DFT results

Im-3m Li(110) on Pnma SrTa2O6(101) was studied in r2SCAN+rVV10 with HSE06 band edges (remark: this method failed a lab check: a barrier's change between two metals on one substrate), where its φ_Bn equals 0.151 eV and its φ_Bp equals 4.65 eV.
Within r2SCAN+rVV10 with HSE06 band edges, Cd(0001) on top of YF3(111) is found to have a φ_Bn of 3.88 eV.
WN(10-10) [P-6m2] on K3OI(100) [Pm-3m] was studied in r2SCAN+rVV10 with HSE06 band edges (remark: this method failed a lab check: a barrier's change between two metals on one substrate), where its φ_Bn equals 1.70 eV and its φ_Bp equals 0.654 eV.
Within r2SCAN with HSE06 band edges, Tm on ZnTe(110) (remark: this method failed a lab check: a barrier's change between two contacts on one III–V crystal; this method failed a lab check: a barrier's change between two nitrides or other such compounds on Si or Ge; 4f levels left out) is found to have a φ_Bn of 0.696 eV and a φ_Bp of 1.26 eV.
Within r2SCAN+rVV10 with HSE06 band edges, WC(10-10) [P-6m2] on BeAl2O4(010) [Pnma], coincidence cell 2 (remark: this method failed a lab check: a barrier's change between two metals on one substrate) is found to have a φ_Bn of 3.81 eV and a φ_Bp of 4.59 eV.
Within r2SCAN+rVV10 with HSE06 band edges, Pm-3m LuMg(100) on I-43d Sc4C3(100), fit 2 (remark: this method failed a lab check: a barrier's change between two metals on one substrate) is found to have a φ_Bn of 0.359 eV and a φ_Bp of 0.610 eV.
the Rh(111)–single-layer InSe interface was studied in r2SCAN+rVV10 with HSE06 band edges (remark: this method failed a lab check: a barrier's change between two contacts, against spectra), where its φ_Bn equals 0.500 eV and its φ_Bp equals 1.91 eV.
Ir(111) [Fm-3m] on CaI2(0001) [P-3m1] was studied in r2SCAN+rVV10 with HSE06 band edges (remark: this method failed a lab check: a barrier's change between two metals on one substrate), where its φ_Bn equals 2.14 eV and its φ_Bp equals 2.13 eV.
MnPt(101) [P4/mmm] on BaGeO3(001) [P212121] was studied in r2SCAN+rVV10 with HSE06 band edges (remark: this method failed a lab check: a barrier's change between two metals on one substrate), where its φ_Bn equals 0.306 eV and its φ_Bp equals 5.20 eV.
TiAl(101) on top of tetragonal zirconia-type ZrO2(101) was studied in r2SCAN+rVV10 with HSE06 band edges, where its φ_Bn equals 1.33 eV.
Within r2SCAN+rVV10 with HSE06 band edges, Cu(111) on top of β-gallia-type Ga2O3(100) is found to have a φ_Bn of 0.614 eV. Experiment gives Cu on Ga2O3 (β) a Schottky barrier for electrons of 1.13 eV (n-type, doping 5-8E18 per cm3, e-beam evaporated contact, ideality factor 1.53, I-V).
P63/mmc V2AlC(0001) on I-42d AgInSe2(101) was studied in r2SCAN+rVV10 with HSE06 band edges (remark: this method failed a lab check: a barrier's change between two metals on one substrate), where its φ_Bn equals 0.198 eV and its φ_Bp equals 0.685 eV.
Within r2SCAN+rVV10 with HSE06 band edges, BaNbO3(110) [Pm-3m] on BiScO3(010) [Cc] (remark: this method failed a lab check: a barrier's change between two metals on one substrate) is found to have a φ_Bn of 0.276 eV and a φ_Bp of 3.31 eV.
Pt(100) [Fm-3m] on Bi2GeO5(100) [Cmc21], coincidence cell 2 was studied in r2SCAN+rVV10 with HSE06 band edges (remark: this method failed a lab check: a barrier's change between two metals on one substrate), where its φ_Bn equals 0.696 eV and its φ_Bp equals 2.84 eV.
Sr(111) on top of KCl(001) was studied in r2SCAN+rVV10 with HSE06 band edges, where its φ_Bn equals 1.05 eV.
Within r2SCAN+rVV10 with HSE06 band edges, YPt2(110) [Fd-3m] on Mg3Nb6O11(11-20) [P-3m1] (remark: this method failed a lab check: a barrier's change between two metals on one substrate) is found to have a φ_Bn of 0.778 eV and a φ_Bp of 0.403 eV.
FePd(101) [P4/mmm] on Ag4SiO4(110) [P42/n] was studied in r2SCAN+rVV10 with HSE06 band edges (remark: this method failed a lab check: a barrier's change between two metals on one substrate), where its φ_Bn equals 0.392 eV and its φ_Bp equals 1.41 eV.
Within r2SCAN+rVV10 with HSE06 band edges, Cr(111) [Im-3m] on Cs2PbCl6(111) [Fm-3m] (remark: this method failed a lab check: a barrier's change between two metals on one substrate) is found to have a φ_Bn of -0.488 eV and a φ_Bp of 2.91 eV.
Within r2SCAN+rVV10 with HSE06 band edges, Nb(110) [Im-3m] on PbTiO3(100) [P4mm] (remark: this method failed a lab check: a barrier's change between two metals on one substrate) is found to have a φ_Bn of 0.235 eV and a φ_Bp of 2.62 eV.
Within r2SCAN+rVV10 with HSE06 band edges, CoGa(110) [Pm-3m] on BaSrTi2O6(100) [I4mm] [perovskite (110)] (remark: this method failed a lab check: a barrier's change between two metals on one substrate) is found to have a φ_Bn of 0.173 eV and a φ_Bp of 3.13 eV.
Ti3InN(111) [Pm-3m] on AlInN2(100) [Pmc21] [wurtzite (11-20)] was studied in r2SCAN+rVV10 with HSE06 band edges (remark: this method failed a lab check: a barrier's change between two metals on one substrate), where its φ_Bn equals 0.518 eV and its φ_Bp equals 2.00 eV.
Within r2SCAN+rVV10 with HSE06 band edges, NbN(10-10) [P-6m2] on MgB7(010) [Imma] (remark: this method failed a lab check: a barrier's change between two metals on one substrate) is found to have a φ_Bn of 0.683 eV and a φ_Bp of 1.47 eV.
Cr(110) on top of CaWO4(112) was studied in r2SCAN+rVV10 with HSE06 band edges, where its φ_Bn equals 0.777 eV.
Within r2SCAN+rVV10 with HSE06 band edges, Ni2Si(001) [Pnma] on BaCl2(100) [Pnma] (remark: this method failed a lab check: a barrier's change between two metals on one substrate) is found to have a φ_Bn of 2.33 eV and a φ_Bp of 3.92 eV.